NbHf$_2$CN (space group R3m) by PET-MAD-S 1.6 (machine-learned potential) -> energy of formation -1.15 eV/atom
AuLaSb (space group P3m1) by PET-MAD-S 1.6 (machine-learned potential) -> energy of formation -1.04 eV/atom
Bi$_3$Cd$_4$Na$_2$K$_2$As (space group I4mm) by GGA-PBEsol -> energy of formation -0.28 eV/atom
ordered ZnSe$_{0.2}$Te$_{0.8}$ (space group Imm2) by r²SCAN -> energy of formation -0.61 eV/atom
LiAlSe2 (space group P-4m2) by RPA@r2SCAN -> energy of formation -1.14 eV/atom
CuK$_4$RbSb$_2$ (space group R$\bar{3}$m) by HSE -> energy of formation -0.44 eV/atom
GaAuLaCd (space group F$\bar{4}$3m) by SCAN -> energy of formation -0.64 eV/atom
NbTiCN (space group P2$_1$/m) by r²SCAN -> energy of formation -1.25 eV/atom
GaHf$_2$C (space group R$\bar{3}$m) by MS-PBEl -> energy of formation -0.79 eV/atom
TiZr$_2$S$_3$H$_3$I$_3$ (space group Cm) by r2SCAN+D3(BJ) -> energy of formation -1.20 eV/atom
Mn$_2$LiIO$_6$ (space group R3) by HSE -> energy of formation -1.22 eV/atom
Al$_2$Ru (space group I4/mmm) by GGA-PBEsol -> energy of formation -0.66 eV/atom